compound & case & method & remark & result \\
\hline
a free-standing (112) film of 8 cation layers cut from tetragonal (P42/nmc) HfO2 & indexed on a 3.6 × 3.6 × 5.2 Å cell, with 1 × (O added as a peroxide) on each face per 36 Å² cell & r2SCAN+rVV10 & not checked against measurements & mean Bader charge of the cations in cation layer 1, counted inward from the surface and averaged over the two faces 2.61 e; mean Bader charge of the cations in cation layer 2, counted inward from the surface and averaged over the two faces 2.64 e; mean Bader charge of the cations in cation layer 3, counted inward from the surface and averaged over the two faces 2.69 e; mean Bader charge of the cations in cation layer 4, counted inward from the surface and averaged over the two faces 2.67 e \\
Pca2_1 Hf$_{0.5}$Zr$_{0.5}$O$_{2}$ (111) slab in vacuum (10 cation layers) & polar c axis, layer-by-layer Hf/Zr ordering, OH⁻ and H⁺ adsorbed on the positive and negative faces respectively, each at 1 per 45 Å² & r2SCAN+rVV10 & not checked against measurements & average cation Bader charge in cation layer 1 (counted from the positive polar surface) 2.65 e; average cation Bader charge in cation layer 2 (counted from the positive polar surface) 2.67 e; average cation Bader charge in cation layer 3 (counted from the positive polar surface) 2.67 e; average cation Bader charge in cation layer 4 (counted from the positive polar surface) 2.67 e; average cation Bader charge in cation layer 5 (counted from the positive polar surface) 2.67 e; average cation Bader charge in cation layer 6 (counted from the positive polar surface) 2.67 e \\